Computed values

InGa2Al2Sb5 [R3m] by r²SCAN → theoretical Eg (direct) 0.400 eV